Formula; Space group; Case; Theory; Remark; Result
ScAg4; I4/m, #87; after r2SCAN structural relaxation; LAK + Boltzmann transport with a constant mean free path; the same calculation in r2SCAN missed its lab check; "Hall carrier concentration nH at 295 K (from the magnitude of the mean RH) 2.20 ×10²² cm⁻³; Hall mobility at 295 K normalized to a 1 nm mean free path 1.74 cm²/(V s)"
gaseous PtI4; -; name: platinum tetraiodide; ωB97M-V//ωB97X-D3(BJ); "not checked against measurements; probably a little low, as the bonds to iodine come out too short"; "vertical electron affinity EA_v 4.27 eV; anion vertical detachment energy 4.51 eV"
cadmium(II) telluride; F-43m, #216; (111) cleavage, fracture surfaces ending in Cd and Te layers respectively, originally 2.84 Å apart; r²SCAN; -; "broken-bond density 5.4 per nm²; P-wave modulus perpendicular to the plane 67 GPa"
pristine am-InGaZnO4 surface; -; "surface O atom (bonded to Ga, and to C of the adsorbate; 0.4 Å above the adsorbate-free surface's top heavy atom) beside intact adsorbed CoCp(CO)2, coverage 0.86 × 10¹⁴ cm⁻²"; HSE06 ΔSCF on r2SCAN+rVV10 geometries; "its lab check passed, but had no case like this; one small patch, and a learned potential made the glass; a bond of the surface opens"; "O 1s XPS binding energy referred to the vacuum level of the surface before adsorption and calibrated to a single measured peak 537.44 eV; ΔBE(O 1s) vs. the substrate peak 1.40 eV"
lone vanadium atom on a free-standing one-layer h-BN membrane with a 21.8° pentagon/heptagon tilt grain boundary of the B-B bonded type; -; at the site where it settles coming from above; r2SCAN+rVV10; this method missed its lab check; z coordinate relative to the sheet's mid-plane 1.95 angstrom
free pair of neutral molybdenum and cadmium atoms; -; lowest electronic state found, relative to the separated-atom limit; scalar-relativistic Hartree-Fock; not checked against measurements; "pair interaction energy at an interatomic distance of 2.4 Å 1.489 eV; pair interaction energy at an interatomic distance of 2.6 Å 0.713 eV; pair interaction energy at an interatomic distance of 2.8 Å 0.332 eV"
antipolar Pbca ZrO2 (010) slab in vacuum (6 cation layers); -; planes indexed using lattice constants 10.1, 5.3, 5.1 Å, after adsorption of 5 H2O on each face of the 51 Å² cell; r2SCAN+rVV10; not checked against measurements; "⟨dM–O⟩ for surface μ_3-O 2.12 angstrom; Bader partial charge averaged over surface oxygen atoms bridging 3 cations -1.33 e; average bond length d_avg between surface OH and its 1 coordinating cation 2.08 angstrom; average Bader charge on surface OH species coordinated to 1 metal atom -0.69 e; average M–OH bond length for surface OH coordinated to 2 cations 2.17 angstrom; mean Bader charge of surface μ_2-OH -0.68 e"
Cl-Si(100) surface (2×1, 1 Cl on each dimer atom); -; etch step (*Si)2(*SiCl)SiCl + H2O(g) → (*Si)2(*SiCl)Si(OH) + HCl(g) (H2O replacing Cl), lateral cell size: 1.18 nm²; HSE06-D3(BJ)//r2SCAN+rVV10; r2SCAN+rVV10 missed its lab check on barriers; "E(TS) − E(adsorbed reactants) 0.84 eV; transition-state energy relative to the separated reactants 0.53 eV; reverse activation energy relative to the adsorbed products 0.30 eV; largest forward energy span between any two states of the reaction profile, including desorption 0.84 eV"
CH3O adsorbed on the Si-terminated NiSi2(111) surface; -; -; rev-vdW-DF2; this method missed its lab check; E_f [CH4(g)/H2O(g)/H2(g) reference] -0.14 eV
dehydrated a-SiO2 surface carrying free OH groups (1.4 per nm²) alongside strained, exposed Si atoms; -; "O atom (bonded to C and Hf, and to Si of the surface; O-C 1.43 Å, O-Hf 2.09 Å, O-surface Si 1.85 Å) of intact adsorbed Hf(OMe)4, coverage 0.69 × 10¹⁴ cm⁻²"; r2SCAN on r2SCAN+rVV10 geometries; "one small patch, and a learned potential made the glass; the surface is metastable, as it has a lower form; at best metastable, as a reacted form is lower"; "Q_Bader of O (ground state) -1.33 e; Q_Bader of O (final state, incl. core-hole charge) -0.78 e; increase in the adsorbate's Bader electron population with the core hole (an overestimate of the charge transfer) 0.14"
zinc-blende GeSi; -; Mn incorporated on the Si sublattice, ordered supercell, q = 0, 3 unpaired spins, defect density 1e20 cm⁻³; HSE06 (partly with r2SCAN force constants) + T-matrix and Boltzmann transport; "the same calculation in r2SCAN missed its lab check; leaves out scattering by the defect's spin or reorientation; rough, as its electronic state depends on the k-points; the real, disordered material conducts heat much less well"; "avg. phonon-defect scattering rate (ΔIFC only, f = 0.5 THz) 0.17 ns⁻¹; avg. phonon-defect scattering rate (ΔIFC only, f = 1 THz) 4.0 ns⁻¹; avg. phonon-defect scattering rate (ΔIFC only, f = 1.5 THz) 55 ns⁻¹; avg. phonon-defect scattering rate (ΔIFC only, f = 2 THz) 270 ns⁻¹; avg. phonon-defect scattering rate (ΔIFC only, f = 3 THz) 110 ns⁻¹; avg. phonon-defect scattering rate (ΔIFC only, f = 4 THz) 89 ns⁻¹"
clean NiSi(010) surface (indexed in Pnma with b as the shortest axis); -; Si atom (bonded to H and 3 C) of intact adsorbed SiHMe3, coverage 0.89 × 10¹⁴ cm⁻²; r2SCAN on r2SCAN+rVV10 geometries; "the thin slab distorts; the surface is metastable, as it has a lower form"; "Q_Bader of Si (ground state) 2.73 e; Q_Bader of Si (final state, incl. core-hole charge) 1.64 e; increase in the adsorbate's Bader electron population with the core hole (an overestimate of the charge transfer) 0.42"
4H-carborundum; -; B interstitial, 4H polytype, charge 0, spin 1/2, about Cs symmetry, nucleus: Si with 3 C at 1.86 to 1.89 Å and 1 B at 1.90 Å, 2.57 Å from the atom with the most spin; PBEsol on HSE06 geometries; "this charge is never the stable one; the isotropic part lacks core polarization"; "²⁹Si isotropic hyperfine coupling constant -132 MHz; ²⁹Si dipolar hyperfine coupling T (A∥ = a_iso + 2T) -11.8 MHz"
isolated Al adatom on an unsupported GaS monolayer; -; -; rev-vdW-DF2; not checked against measurements; binding energy of the free neutral atom to the sheet (positive if bound) 1.04 eV
adatom of H on free-standing monolayer WS2 (2H) under 2% biaxial compression; -; -; rev-vdW-DF2; -; stable defect charge q (EF = midgap) 0.00 e
amorphous HfO2 film surface with an areal OH density of 6.7/nm²; -; reaction O-H* + WF6 → O-WF5* + HF, 1.19 nm² periodic slab model; ωB97M-V//r2SCAN+rVV10; "r2SCAN+rVV10 missed its lab check on barriers; a higher saddle may lie on the way; a lower path may exist; includes a rearrangement of the surface; one patch of a glass that a learned potential made"; ETS − EIS, with the adsorbed state as initial state (IS) 1.30 eV